With revTPSS, we obtain for Nb4TaVC2N4 [Cm] (remark: doubtful: it includes the strain energy of another functional's geometry) a formation energy referenced to the Amm2 phases of Nb2VCN2 and Nb2TaCN2 of 1.669 meV/atom.